DFT results

Formula; Symmetry; System; Method; Result
Ag2 Mg1 Se4 Sn1; #121; electrons; HSE06+SOC; "Seebeck coefficient at 900 K (doping 1e+18 per cm³) -398 μV/K; Seebeck coefficient at 900 K (doping 1e+19 per cm³) -213 μV/K; Seebeck coefficient at 900 K (doping 1e+20 per cm³) -85 μV/K"
B2 Fe4 Mn1 Si1; #140; -; r²SCAN; "vibrational free energy (50 K) 60 meV/atom; vibrational free energy (100 K) 59 meV/atom; vibrational free energy (200 K) 51 meV/atom; vibrational free energy (298 K) 35 meV/atom; vibrational free energy (600 K) -51 meV/atom; vibrational free energy (1000 K) -223 meV/atom"